Calculated properties

GGA-PBE gives SiC (silicon carbide) (Cm) an a of 10.97 angstrom, a cell length b of 2.806 angstrom, a cell parameter along the c axis of 4.543 angstrom, a density of 3.136 g cm⁻³, a mean NN distance of 1.752 angstrom and a β (conventional cell) of 114.4 deg. When SiC (mixed 4H and 6H, P63mc) is measured, the density is 3.21 g/cm³ (ceramic, sintered with 1.5 wt% C added, about 0.6 wt% O in powder).
GGA-PBE predicts that Mg4SSeTe2 (Pm) has an a of 7.546 angstrom, a cell length b of 4.355 angstrom and a cell parameter along the c axis of 7.583 angstrom.
GGA-PBEsol gives CsRb3IrCuC4 (P3m1) an a of 5.452 angstrom, a cell parameter along the c axis of 10.10 angstrom, a density of 4.429 g cm⁻³, a mean NN distance of 2.167 angstrom and a minimum interatomic distance of 1.284 angstrom.
GGA-PBEsol gives P substituting for B in Mo5B2Si (Fmmm) (1 in 8) an a of 8.605 angstrom, a cell length b of 8.512 angstrom, a cell parameter along the c axis of 11.00 angstrom, an avg. dopant–NN distance (9 neighbors) of 2.419 angstrom and a relative variation of the volume per atom of 1.598 %.
GGA-PBEsol predicts that Co3NiSi8 (Pmmm) has an a of 3.771 angstrom, a cell length b of 5.348 angstrom and a cell parameter along the c axis of 7.532 angstrom.
GGA-PBEsol predicts that indium on the cadmium site (site 3 of 3) in Cd3HgS3Se (P3m1) (In doping level: 16.7%) has an a of 4.204 angstrom, a cell parameter along the c axis of 13.78 angstrom, an avg. dopant–NN distance (4 neighbors) of 2.663 angstrom and a relative variation of the volume per atom of 2.129 %.
GGA-PBE gives RuNiGe2 (P21) an a of 4.755 angstrom, a cell length b of 4.831 angstrom, a cell parameter along the c axis of 4.811 angstrom, a density of 9.168 g cm⁻³, a mean NN distance of 2.445 angstrom and a β (conventional cell) of 90.14 deg.
GGA-PBE gives Pt substituting for Cu in TiCuAl4 (I-4m2) (1 in 4) an a of 3.936 angstrom, a cell parameter along the c axis of 23.59 angstrom, an avg. dopant–NN distance (12 neighbors) of 2.793 angstrom and a relative variation of the volume per atom of 0.343 %.